Computed values

| Formula | Space group | Method | Shear modulus G [GPa] | Young's modulus [GPa] | Transverse contraction ratio | Crystal density [g/cm³] | Incompressibility K [GPa] | Ranganathan–Ostoja-Starzewski anisotropy index |
|---|---|---|---|---|---|---|---|---|
| Ag5PdF8 | I-4, No. 82 | r2SCAN | 9.1 | 26.1 | 0.44 | 7.09 | 63.9 | 6.9 |
| AlCr4Te8 | F-43m | r2SCAN+rVV10 | 15.1 | 40.6 | 0.34 | 5.88 | 43.7 | 0.01 |
| YSc3S6 | P21/m, No. 11 | r2SCAN | 41.2 | 106 | 0.29 | 3.39 | 81.1 | 0.35 |
| BaNi9P5 | P63/mmc, No. 194 | r2SCAN | 77.7 | 202 | 0.30 | 6.96 | 170 | 0.09 |
| Hf3C2N | P-3m1, No. 164 | r2SCAN | 201 | 478 | 0.19 | 13 | 256 | 0.00 |
| Ba2ZnV2O8 | P21/c, No. 14 | r2SCAN | 28.4 | 74.6 | 0.31 | 4.79 | 65.4 | 0.47 |
| Sc4Ir2PtZn | R-3m | r2SCAN | 58.4 | 154 | 0.32 | 9.95 | 145 | 0.28 |
| Y3Fe | Cmcm | r2SCAN | 27.8 | 69.4 | 0.25 | 4.91 | 45.6 | 0.24 |
| Mg3RhGa2 | Immm, No. 71 | r2SCAN | 27.9 | 74.3 | 0.33 | 4.89 | 73.5 | 4.5 |
| MnMoSe4 | P-6m2, No. 187 | r2SCAN+rVV10 | 25.9 | 64.4 | 0.24 | 6.24 | 34.2 | 3.7 |
| MnPS3 (manganese phosphorus trisulfide) | P-31m, No. 162 | r2SCAN+rVV10 | 17.5 | 44.1 | 0.26 | 2.95 | 24.3 | 6.5 |
| Ca3ReO6 | P21/c, No. 14 | r2SCAN | 62.0 | 160 | 0.29 | 5.23 | 128 | 0.15 |
| Sc2Ni2Cu | Immm, No. 71 | r2SCAN | 34.2 | 93.8 | 0.37 | 5.91 | 121 | 1.0 |
| Mg3PtAg | Cmcm, No. 63 | r2SCAN | 28.2 | 74.5 | 0.32 | 7.11 | 61.6 | 8.2 |
| Mg2Zn2In3 | Cmmm, No. 65 | r2SCAN | 12.7 | 34.9 | 0.38 | 5.85 | 42.6 | 2.5 |
| ZrCoCu2 | I4/mmm, No. 139 | r2SCAN | 50.0 | 136 | 0.36 | 8.56 | 162 | 1.1 |